Computed values

[Ce(C2H6O7P2)(H2O)7]²⁺(aq), tricapped trigonal prismatic, singlet, ligand bound by 2 phosphoryl O, protonated at alcohol O and phosphoryl O ×2; ligand, in any protonation state: 1-hydroxyethane-1,1-diphosphonate; B3LYP-D4/C-PCM with no outer waters; shortest bond length from Ce to the ligand's phosphoryl O: 2.211 Å; longest bond length from Ce to the ligand's phosphoryl O: 2.240 Å; shortest bond length from Ce to water: 2.495 Å; longest bond length from Ce to water: 2.556 Å